Computed values

tetragonal La2O2Te [I4/mmm], single point on the r2SCAN geometry | G0W0 from PBE | computed minimum direct energy gap 3.35 eV
orthorhombic CuS [Cmcm] | r²SCAN + spin-orbit coupling (remark: The undoped crystal's own electrons and holes change the coefficient by 10 μV/K or more up to 10²¹ per cm³ at 300 K, up to 10²¹ at 600 K and up to 10²¹ at 900 K, and the second set's often at heavier doping and lower temperature too. Those values hang on the overlap, and on giving electrons and holes the same relaxation time. r2SCAN can close a real gap. HSE06 gives these bands no gap) | S_c (undoped, 300 K) 8 μV K⁻¹
orthorhombic Li4CaB2O6 [Pnnm], electrons | r²SCAN + spin-orbit coupling | Seebeck coefficient S at T = 300 K and doping concentration 1e+21 cm⁻³ -22 μV K⁻¹
hexagonal La-Fe-Ni compound LaFe2Ni3 [P6/mmm] | r²SCAN + spin-orbit coupling | μ_orb of La (spins ∥ c) -0.010 μB | orbital moment per La atom (M ∥ a) -0.010 μB | orbital moment per Fe atom (M ∥ a) 0.054 μB
gillespite II (FeBaSi4O10), at T = 300 K | r²SCAN+U | median v_g of heat-carrying phonons along the direction of lowest κ 1.6 km s⁻¹
orthorhombic Ca-Mg-Ir compound CaMgIr [Pnma] | r²SCAN | principal component of the electric field gradient at the iridium site -9.03 ×10²¹ V/m² | η_Q(Ir) 0.03 | magnitude of C_Q(Ir) 178 MHz | highest ν_NQR(Ir) 89.1 MHz
tetragonal TaP (001) on tetragonal PtS (101) | r²SCAN+rVV10 (remark: this method failed a lab check: work of separation) | W_sep 1.86 J m-2
tetragonal Co-Ir-Al compound CoIrAl2 [P4/mmm] | r²SCAN | magnitude of C_Q(Ir) 37.7 MHz | highest ν_NQR(Ir) 18.8 MHz